Simulation summary

When a Hf atom (in ClHf; bonded to Cl, and to 4 O of the surface) of the adsorbed product of the step O-H* + (O)2HfCl2* → (O)3HfCl* + HCl (earlier: HfCl4 binds at O-H and loses Cl as HCl, then the grafted group loses Cl as HCl to another O-H) on HfO2(001) (monoclinic, hydroxylated, bridging OH at 7.6 nm⁻²) (areal coverage of 0.95 per square nanometer) is calculated with HSE06 ΔSCF on r2SCAN+rVV10 geometries (remark: not checked against measurements; the product may have lower forms; less sure for a transition metal in a compound), the core-level Hf 4f7/2 binding-energy shift (relative to Hf bonded to 4 Cl in gaseous HfCl4) is -3.23 eV.